Calculated properties

[r2SCAN] CaGe2O5 in P-1, (100) surface, ending in O over Ca, from the bulk band edges: E_vac − E_CBM = 4.23 eV
[r2SCAN] (101̄1)-oriented PdCaBa₃O₆ surface in R3̄c, top layer O, then BaCa, from the bulk band edges: E_vac − E_CBM = 1.37 eV
[HSE06] (110)-oriented NbGaCa₂O₆ surface in C2/m, top layer a half-occupied layer of Ga, then O, from the bulk band edges: E_vac − E_CBM = 1.51 eV
[HSE06] (110)-oriented Ti₂ZnSrO₆ surface in C2/c, top layer O, then Sr, from the bulk band edges: E_vac − E_CBM = 2.00 eV